DFT results

With ωB97X-D3(BJ), we obtain for gaseous La(SiMe3)Cl2 (name: dichloro(trimethylsilyl)lanthanum) a La–Si separation of 2.834 Å, a distance from the lanthanum centre to a ligand chlorine atom of 2.614 Å, an angle between two La–Cl bonds of 128 °, a smallest chlorine–lanthanum–silicon angle of 114 ° and a largest angle subtended at La by Cl and Si of 117 °.